First-principles data

Formula & Space group & Case & Theory & Remark & Result \\
\hline
TiS & No. 109 & (110) surface, 11.3 Å film & rev-vdW-DF2 & doubtful: it includes the strain energy of another functional's geometry & surface formation energy 1.8 J/m2 \\
BaMnP$_2$O$_7$ & No. 2 & - & r²SCAN & - & calculated max. energy gap near E$_F$ 3.262 eV; calculated energy gap between occupied and unoccupied states 3.262 eV \\